Computed values

Al₂CO (aluminium monoxycarbide) (F4̄3m) by PBE+D3(BJ) -> heat of formation -1.09 eV per atom
scandium bismuth telluride Sc₂Bi₂Te₃ (R3̄m) by rev-vdW-DF2 -> heat of formation -0.27 eV per atom
Zn4Te3S (Cm), P1 order with 46% unlike pairs by PBEsol -> heat of formation -0.47 eV per atom
Ba2SrZr2Nb2O12 (R-3m) by LAK (remark: doubtful: it includes the strain energy of another functional's geometry) -> heat of formation -3.32 eV per atom